Computed values

Crystal & Space group & System & Functional & Remark & Total magnetic moment per cell [μ_B] & Largest on-site spin moment [μ_B] \\
\hline
Al4GaIn3N8 & Pm & neutral indium self-interstitial, 32-atom cell & MS-PBEl & doubtful & 0.333 & 0.029 \\
AlLiO2 & I41/amd & mercury-for-aluminum substitution, 1 in 10 & vdW-DF-cx & - & 1 & 0.223 \\